Computed values

P substituting for Si at the Σ9 (221)[1-10] symmetric tilt grain boundary in fluorite CoSi2, one solute atom per 1.27 nm²
functional: r2SCAN
remark: not checked against measurements
segregation energy from a substitutional site in bulk CoSi2 (negative if bound) (most stable site): -0.34 eV